First-principles data

formula	symmetry	theory	remark	result	expt.
YZn₂Al	Fm3̄m, no. 225	r2SCAN	-	density 5.65 g cm⁻³; formation energy with respect to competing phases 144 meV atom⁻¹; atomisation energy per atom 2.98 eV per atom; total density of states (TDOS) at E_F 0.22 per eV per atom	-
LiInBr₄	I4̄, no. 82	r2SCAN+rVV10	-	density 3.92 g cm⁻³; formation energy with respect to competing phases 45 meV atom⁻¹; atomisation energy per atom 2.90 eV per atom	-
PtZnSi	Pnma, no. 62	r2SCAN	-	density 9.83 g cm⁻³; formation energy with respect to competing phases 18 meV atom⁻¹; atomisation energy per atom 4.45 eV per atom; total density of states (TDOS) at E_F 0.39 per eV per atom	-
BaNbSbO₆	Pc, no. 7	r2SCAN	-	cell volume per atom 13.8 Å^3/atom	-
D019 YAl3	P63/mmc	r2SCAN	-	cell volume per atom 19.6 Å^3/atom	-
CsH2PO4	Fdd2	r2SCAN+rVV10	-	E_f -2.00 eV per atom	CsH2PO4 (P21/m): formation enthalpy = -374 kcal/mol, or -2.027 eV/atom (298 K)
Ti₂TcPt	Fm3̄m, no. 225	r2SCAN	-	lowest principal value of ρ_e-ph at 300 K from the r2SCAN functional 32.40 μΩ cm; r2SCAN electrical resistivity anisotropy ratio (max/min) 1; ρ_ph(77 K) from Ziman's formula with r2SCAN 5.25 μΩ cm; temperature coefficient of the phonon-limited resistivity at 300 K in r2SCAN 0.36 % per K; Drude momentum relaxation time at T = 300 K calculated with r²SCAN 7.2 fs; intraband plasma energy at the r2SCAN level 4.57 eV	-
PbTeF₆	Fdd2, no. 43	r2SCAN	without LO-TO splitting	top zone-centre optical mode 637 1/cm	-